Computed values

r²SCAN gives an In atom (bonded to 5 O; 3.15 Å from the defect) at interstitial H (charge +1; as a hydroxyl; nearest metals In at 2.6 Å, In at 2.8 Å, In at 2.9 Å, In at 2.9 Å and In at 3.1 Å) in non-crystalline In-Zn oxide of metal composition In:Zn = 5:1 (remark: not checked against measurements; a learned potential made the glass; without the cell's charged background, about 0.2 eV higher per unit of positive charge; with the core hole its sign may differ) an initial-state indium 1s core-electron binding energy minus its mean value in the film without defects of -0.34 eV and an initial-state contribution to the In 1s binding energy shift, referenced to the same atom with no defect present of -0.13 eV.
r²SCAN predicts that an In atom (bonded to 6 O; 2.69 Å from the defect) at interstitial H (charge -1; as H on metal; nearest metals Ga at 1.6 Å, In at 2.0 Å, Ga at 2.7 Å, In at 2.7 Å and Ga at 3.3 Å) in non-crystalline In-Ga oxide of metal composition In:Ga = 1:1 (remark: not checked against measurements; a learned potential made the glass; usually not the lowest form at this charge; without the cell's charged background, about 0.2 eV higher per unit of positive charge; with the core hole its sign may differ) has an initial-state indium 1s core-electron binding energy minus its mean value in the film without defects of 0.29 eV and an initial-state contribution to the In 1s binding energy shift, referenced to the same atom with no defect present of 0.09 eV.
r²SCAN gives an In atom (neighbours O at 2.06, 2.08, 2.29 and 2.35 Å; H at 1.75 Å; nearest metal Zn at 3.14 Å; 1.75 Å from the defect) at an O vacancy holding one H (charge -1; as H on metal; the missing O was bonded to 4 In; nearest metals In at 2.1 Å, In at 2.1 Å, In at 2.5 Å, In at 2.6 Å and In at 2.8 Å) in amorphous In-Ga-Zn oxide (In:Ga:Zn = 3:1:1) (remark: not checked against measurements; a learned potential made the glass; it may ionize in a larger cell; metals trap two of the electrons, and in HSE06 such forms are almost never as stable as charge +1; without the cell's charged background, about 0.2 eV higher per unit of positive charge; with the core hole its sign may differ) an initial-state indium 1s core-electron binding energy minus its mean value in the film without defects of 0.20 eV and an initial-state contribution to the In 1s binding energy shift, referenced to the same atom with no defect present of 0.12 eV.
r²SCAN gives an In atom (bonded to 6 O; 2.84 Å from the defect) at interstitial H (charge +1; as a hydroxyl; nearest metals Ga at 2.6 Å, In at 2.7 Å, In at 2.8 Å, In at 2.8 Å and Ga at 3.1 Å) in non-crystalline In-Ga oxide of metal composition In:Ga = 2:1 (remark: not checked against measurements; a learned potential made the glass; without the cell's charged background, about 0.2 eV higher per unit of positive charge; with the core hole its sign may differ) an initial-state indium 1s core-electron binding energy minus its mean value in the film without defects of -0.07 eV and an initial-state contribution to the In 1s binding energy shift, referenced to the same atom with no defect present of 0.36 eV.
r²SCAN gives an In atom (bonded to 5 O; 3.35 Å from the defect) at interstitial H (charge +1; as a hydroxyl; nearest metals Ga at 2.5 Å, In at 2.6 Å, In at 2.6 Å, In at 2.8 Å and Zn at 3.2 Å) in a-In–Ga–Zn–O with cation ratio In:Ga:Zn = 2:3:1 (remark: not checked against measurements; a learned potential made the glass; includes a lasting rearrangement of the glass; without the cell's charged background, about 0.2 eV higher per unit of positive charge; with the core hole its sign may differ) an initial-state indium 1s core-electron binding energy minus its mean value in the film without defects of 0.28 eV and an initial-state contribution to the In 1s binding energy shift, referenced to the same atom with no defect present of 0.09 eV.
r²SCAN gives an In atom (bonded to 6 O; 3.68 Å from the defect) at an O vacancy holding one H (charge +1; as H on metal; the missing O was bonded to 2 In and 1 Ga; nearest metals In at 2.0 Å, Ga at 2.0 Å, In at 2.1 Å, Ga at 3.2 Å and Zn at 3.6 Å) in a-In–Ga–Zn–O with cation ratio In:Ga:Zn = 2:1:2 (remark: not checked against measurements; a learned potential made the glass; includes a lasting rearrangement of the glass; without the cell's charged background, about 0.2 eV higher per unit of positive charge; with the core hole its sign may differ) an initial-state indium 1s core-electron binding energy minus its mean value in the film without defects of 0.10 eV and an initial-state contribution to the In 1s binding energy shift, referenced to the same atom with no defect present of 0.05 eV.
r²SCAN gives an In atom (bonded to 5 O; 4.00 Å from the defect) at an O vacancy (charge 0; the missing O was bonded to 3 In and 1 Zn; nearest metals Zn at 1.8 Å, In at 1.8 Å, In at 2.5 Å, In at 2.7 Å and Zn at 3.8 Å) in non-crystalline In-Zn oxide of metal composition In:Zn = 2:1 (remark: not checked against measurements; a learned potential made the glass; with the core hole its sign may differ) an initial-state indium 1s core-electron binding energy minus its mean value in the film without defects of -0.08 eV and an initial-state contribution to the In 1s binding energy shift, referenced to the same atom with no defect present of 0.21 eV.
r²SCAN predicts that an In atom (bonded to 6 O; 2.39 Å from the defect) at interstitial H (charge -1; as a hydroxyl; nearest metals In at 2.4 Å, Zn at 2.4 Å, In at 2.5 Å, Ga at 2.6 Å and In at 3.1 Å) in amorphous In-Ga-Zn oxide (In:Ga:Zn = 3:2:1) (remark: not checked against measurements; a learned potential made the glass; metals trap two of the electrons, and in HSE06 such forms are almost never as stable as charge +1; without the cell's charged background, about 0.2 eV higher per unit of positive charge; with the core hole its sign may differ) has an initial-state indium 1s core-electron binding energy minus its mean value in the film without defects of 0.46 eV and an initial-state contribution to the In 1s binding energy shift, referenced to the same atom with no defect present of 0.44 eV.
r²SCAN gives an In atom (bonded to 6 O; 2.92 Å from the defect) at interstitial H (charge -1; as H on metal; nearest metals Zn at 1.6 Å, Zn at 1.6 Å, In at 2.9 Å, In at 2.9 Å and In at 3.2 Å) in amorphous In-Zn oxide (In:Zn = 1:1) (remark: not checked against measurements; a learned potential made the glass; usually not the lowest form at this charge; includes a lasting rearrangement of the glass; without the cell's charged background, about 0.2 eV higher per unit of positive charge; with the core hole its sign may differ) an initial-state indium 1s core-electron binding energy minus its mean value in the film without defects of 0.16 eV and an initial-state contribution to the In 1s binding energy shift, referenced to the same atom with no defect present of -0.06 eV.
r²SCAN predicts that an In atom (with a share of the trapped electrons; neighbours O at 2.16, 2.24, 2.26 and 2.27 Å; nearest metal In at 2.87 Å; 1.71 Å from the defect) at an O vacancy with one H 2.6 Å away (charge -1; as H on metal; the missing O was bonded to 3 In; the metals nearest to the vacant site are In at 1.7 Å, In at 1.8 Å, In at 2.3 Å, In at 3.1 Å and Ga at 3.4 Å) in a-In–Ga–Zn–O with cation ratio In:Ga:Zn = 2:1:1 (remark: not checked against measurements; a learned potential made the glass; it may ionize in a larger cell; metals trap two of the electrons, and in HSE06 such forms are almost never as stable as charge +1; without the cell's charged background, about 0.2 eV higher per unit of positive charge; with the core hole its sign may differ) has an initial-state indium 1s core-electron binding energy minus its mean value in the film without defects of 0.10 eV and an initial-state contribution to the In 1s binding energy shift, referenced to the same atom with no defect present of 0.06 eV.
r²SCAN gives an In atom (bonded to 5 O; 3.89 Å from the defect) at an O vacancy with one H 3.6 Å away (charge -1; as H on metal; the missing O was bonded to 3 In and 1 Zn; the metals nearest to the vacant site are In at 1.7 Å, In at 2.0 Å, In at 2.3 Å, In at 3.5 Å and In at 3.9 Å) in a-In–Ga–Zn–O with cation ratio In:Ga:Zn = 10:1:1 (remark: not checked against measurements; a learned potential made the glass; it may ionize in a larger cell; metals trap two of the electrons, and in HSE06 such forms are almost never as stable as charge +1; without the cell's charged background, about 0.2 eV higher per unit of positive charge; with the core hole its sign may differ) an initial-state indium 1s core-electron binding energy minus its mean value in the film without defects of -0.22 eV and an initial-state contribution to the In 1s binding energy shift, referenced to the same atom with no defect present of 0.14 eV.
r²SCAN gives an In atom (bonded to 5 O; 3.66 Å from the defect) at an O vacancy (charge +2; the missing O was bonded to 4 Zn; nearest metals Zn at 1.9 Å, Zn at 2.2 Å, Zn at 2.4 Å, Zn at 2.7 Å and Zn at 2.9 Å) in a-In–Ga–Zn–O with cation ratio In:Ga:Zn = 1:1:2 (remark: not checked against measurements; a learned potential made the glass; without the cell's charged background, about 0.2 eV higher per unit of positive charge; with the core hole its sign may differ) an initial-state indium 1s core-electron binding energy minus its mean value in the film without defects of 0.07 eV and an initial-state contribution to the In 1s binding energy shift, referenced to the same atom with no defect present of 0.08 eV.
r²SCAN gives an In atom (bonded to 5 O; to 6 O without the defect; 2.47 Å from the defect) at an O vacancy holding one H (charge -1; as H on metal; the missing O was bonded to 1 In, 2 Ga and 1 Zn; nearest metals Zn at 1.9 Å, Ga at 1.9 Å, In at 2.5 Å, Ga at 2.9 Å and Ga at 3.1 Å) in amorphous InGaZnO4 (remark: not checked against measurements; a learned potential made the glass; it may ionize in a larger cell; metals trap two of the electrons, and in HSE06 such forms are almost never as stable as charge +1; includes a lasting rearrangement of the glass; without the cell's charged background, about 0.2 eV higher per unit of positive charge; with the core hole its sign may differ) an initial-state indium 1s core-electron binding energy minus its mean value in the film without defects of -0.20 eV and an initial-state contribution to the In 1s binding energy shift, referenced to the same atom with no defect present of 0.05 eV.
r²SCAN predicts that an In atom (with a share of the trapped electrons; neighbours O at 2.12, 2.15, 2.19 and 2.23 Å; nearest metal In at 2.91 Å; 5.06 Å from the defect) at an O vacancy holding one H (charge -1; as H on metal; the missing O was bonded to 3 In and 1 Ga; nearest metals In at 1.9 Å, In at 2.0 Å, Ga at 2.1 Å, In at 2.7 Å and Ga at 3.7 Å) in non-crystalline In-Ga oxide of metal composition In:Ga = 3:1 (remark: not checked against measurements; a learned potential made the glass; it may ionize in a larger cell; metals trap two of the electrons, and in HSE06 such forms are almost never as stable as charge +1; without the cell's charged background, about 0.2 eV higher per unit of positive charge; with the core hole its sign may differ) has an initial-state indium 1s core-electron binding energy minus its mean value in the film without defects of 0.29 eV and an initial-state contribution to the In 1s binding energy shift, referenced to the same atom with no defect present of 0.22 eV.
r²SCAN predicts that an In atom (with a share of the trapped electrons; neighbours O at 2.20, 2.28, 2.29 and 2.38 Å; H at 1.83 Å; nearest metal Ga at 2.63 Å; 1.83 Å from the defect) at an O vacancy with one H 2.8 Å away (charge -1; as H on metal; the missing O was bonded to 1 In, 1 Ga and 2 Zn; the metals nearest to the vacant site are Ga at 1.5 Å, In at 1.8 Å, Zn at 2.7 Å, Zn at 2.9 Å and Zn at 3.0 Å) in a-In–Ga–Zn–O with cation ratio In:Ga:Zn = 3:1:2 (remark: not checked against measurements; a learned potential made the glass; it may ionize in a larger cell; metals trap two of the electrons, and in HSE06 such forms are almost never as stable as charge +1; without the cell's charged background, about 0.2 eV higher per unit of positive charge; with the core hole its sign may differ) has an initial-state indium 1s core-electron binding energy minus its mean value in the film without defects of -0.18 eV and an initial-state contribution to the In 1s binding energy shift, referenced to the same atom with no defect present of -0.33 eV.
r²SCAN predicts that an In atom (with a share of the trapped electrons; neighbours O at 2.16, 2.22, 2.27 and 2.33 Å; nearest metal In at 2.83 Å; 3.34 Å from the defect) at interstitial H (charge -1; as a hydroxyl; nearest metals In at 2.5 Å, In at 2.6 Å, In at 2.8 Å, In at 2.8 Å and In at 3.0 Å) in In2O3 (amorphous) (remark: not checked against measurements; a learned potential made the glass; it may ionize in a larger cell; metals trap two of the electrons, and in HSE06 such forms are almost never as stable as charge +1; includes a lasting rearrangement of the glass; without the cell's charged background, about 0.2 eV higher per unit of positive charge; with the core hole its sign may differ) has an initial-state indium 1s core-electron binding energy minus its mean value in the film without defects of 0.35 eV and an initial-state contribution to the In 1s binding energy shift, referenced to the same atom with no defect present of 0.05 eV.
r²SCAN gives an In atom (bonded to 6 O; 3.37 Å from the defect) at interstitial H (charge -1; as H on metal; nearest metals Zn at 1.8 Å, In at 2.0 Å, Zn at 2.8 Å, Zn at 3.0 Å and In at 3.0 Å) in non-crystalline In-Zn oxide of metal composition In:Zn = 1:2 (remark: not checked against measurements; a learned potential made the glass; usually not the lowest form at this charge; without the cell's charged background, about 0.2 eV higher per unit of positive charge; with the core hole its sign may differ) an initial-state indium 1s core-electron binding energy minus its mean value in the film without defects of -0.26 eV and an initial-state contribution to the In 1s binding energy shift, referenced to the same atom with no defect present of -0.13 eV.
r²SCAN gives an In atom (bonded to 6 O; to 5 O without the defect; 3.60 Å from the defect) at interstitial H (charge -1; as H on metal; nearest metals Zn at 1.7 Å, In at 1.9 Å, In at 3.1 Å, Zn at 3.2 Å and In at 3.2 Å) in amorphous In-Ga-Zn oxide (In:Ga:Zn = 4:1:1) (remark: not checked against measurements; a learned potential made the glass; usually not the lowest form at this charge; without the cell's charged background, about 0.2 eV higher per unit of positive charge; with the core hole its sign may differ) an initial-state indium 1s core-electron binding energy minus its mean value in the film without defects of 0.27 eV and an initial-state contribution to the In 1s binding energy shift, referenced to the same atom with no defect present of 0.17 eV.
r²SCAN gives an In atom (bonded to 5 O; to 6 O without the defect; 2.42 Å from the defect) at an O vacancy (charge 0; the missing O was bonded to 3 In and 1 Zn; nearest metals In at 1.9 Å, Zn at 2.3 Å, In at 2.4 Å, In at 2.5 Å and Zn at 2.8 Å) in a-In–Ga–Zn–O with cation ratio In:Ga:Zn = 2:1:3 (remark: not checked against measurements; a learned potential made the glass; it may ionize in a larger cell; with the core hole its sign may differ) an initial-state indium 1s core-electron binding energy minus its mean value in the film without defects of -0.17 eV and an initial-state contribution to the In 1s binding energy shift, referenced to the same atom with no defect present of 0.25 eV.
r²SCAN gives an In atom (with a share of the trapped electrons; neighbours O at 2.17, 2.20, 2.25 and 2.36 Å; nearest metal Ga at 2.66 Å; 4.73 Å from the defect) at an O vacancy holding one H (charge -1; as H on metal; the missing O was bonded to 1 In, 1 Ga and 1 Zn; nearest metals Zn at 1.5 Å, In at 2.1 Å, Ga at 2.5 Å, Zn at 3.3 Å and Zn at 3.4 Å) in a-In–Ga–Zn–O with cation ratio In:Ga:Zn = 5:1:3 (remark: not checked against measurements; a learned potential made the glass; it may ionize in a larger cell; metals trap two of the electrons, and in HSE06 such forms are almost never as stable as charge +1; without the cell's charged background, about 0.2 eV higher per unit of positive charge; with the core hole its sign may differ) an initial-state indium 1s core-electron binding energy minus its mean value in the film without defects of 0.18 eV and an initial-state contribution to the In 1s binding energy shift, referenced to the same atom with no defect present of 0.32 eV.
r²SCAN predicts that an In atom (bonded to 6 O; 3.93 Å from the defect) at interstitial H (charge -1; as H on metal; nearest metals Zn at 1.8 Å, In at 2.0 Å, Zn at 2.0 Å, Ga at 3.1 Å and Zn at 3.6 Å) in a-In–Ga–Zn–O with cation ratio In:Ga:Zn = 1:3:2 (remark: not checked against measurements; a learned potential made the glass; usually not the lowest form at this charge; includes a lasting rearrangement of the glass; without the cell's charged background, about 0.2 eV higher per unit of positive charge; with the core hole its sign may differ) has an initial-state indium 1s core-electron binding energy minus its mean value in the film without defects of 0.24 eV and an initial-state contribution to the In 1s binding energy shift, referenced to the same atom with no defect present of -0.03 eV.
r²SCAN gives an In atom (bonded to 5 O; to 6 O without the defect; 2.18 Å from the defect) at an O vacancy (charge +2; the missing O was bonded to 1 In and 2 Ga; nearest metals Ga at 1.9 Å, In at 2.2 Å, Ga at 2.3 Å, Ga at 3.2 Å and Ga at 3.3 Å) in non-crystalline In-Ga oxide of metal composition In:Ga = 1:5 (remark: not checked against measurements; a learned potential made the glass; without the cell's charged background, about 0.2 eV higher per unit of positive charge; with the core hole its sign may differ) an initial-state indium 1s core-electron binding energy minus its mean value in the film without defects of 0.39 eV and an initial-state contribution to the In 1s binding energy shift, referenced to the same atom with no defect present of 0.33 eV.
r²SCAN predicts that an In atom (neighbours O at 2.03, 2.15, 2.16, 2.18, 2.32 and 2.34 Å; nearest metal Ga at 2.97 Å; 2.87 Å from the defect) at interstitial H (charge +1; as a hydroxyl; nearest metals Ga at 2.2 Å, Zn at 2.4 Å, Ga at 2.7 Å, In at 2.8 Å and In at 2.9 Å) in a-In–Ga–Zn–O with cation ratio In:Ga:Zn = 1:4:1 (remark: not checked against measurements; a learned potential made the glass; without the cell's charged background, about 0.2 eV higher per unit of positive charge; with the core hole its sign may differ) has an initial-state indium 1s core-electron binding energy minus its mean value in the film without defects of 0.02 eV and an initial-state contribution to the In 1s binding energy shift, referenced to the same atom with no defect present of 0.36 eV.
r²SCAN predicts that an In atom (bonded to 5 O; 3.48 Å from the defect) at interstitial H (charge -1; as H on metal; nearest metals Zn at 1.7 Å, In at 1.9 Å, Zn at 2.2 Å, Zn at 3.3 Å and In at 3.5 Å) in a-In–Ga–Zn–O with cation ratio In:Ga:Zn = 5:1:6 (remark: not checked against measurements; a learned potential made the glass; usually not the lowest form at this charge; without the cell's charged background, about 0.2 eV higher per unit of positive charge; with the core hole its sign may differ) has an initial-state indium 1s core-electron binding energy minus its mean value in the film without defects of 0.12 eV and an initial-state contribution to the In 1s binding energy shift, referenced to the same atom with no defect present of 0.10 eV.